DFT results

Within r²SCAN, the (101) surface of Pt2IrNb3 (P4/mmm, tetragonal) (film 10.9 angstroms in thickness) is found to have an E_surf of 2.8 J m⁻².